Calculated properties

formula, symmetry, functional, remark, theoretical Eg [eV]
Ti₃ZrBa₄O₁₂, "R3m, no. 160", DFT-HSE06, -, 3.63
Mg₃Nd₂O₂Br₈, "P3̄m1, no. 164", DFT-r2SCAN, 4f levels left out, 3.77